DFT results

formula & symmetry & theory & remark & result \\
\hline
LiScRhSb & F-43m & mBEEF & - & ΔE_f -1.01 eV/atom \\
Pt7Sb & Fm-3m & GFN1-xTB (tight binding) & without LO-TO splitting & highest optical phonon frequency at Γ 196 cm-1 \\